Calculated properties

When a neutral In interstitial in InAlO3 in R3m (35-atom cell) is calculated with RPBE (remark: doubtful), the net spin moment of the cell is 0.982 μB.
When a neutral bismuth vacancy (3-fold site) in lanthanum bismuth iron oxide LaBi₂FeO₆ in R3, rhombohedral (30-atom simulation cell) is calculated with DFT (r2SCAN), the net spin moment of the cell is 12 μB and the largest spin moment on one atom is 3.886 μB.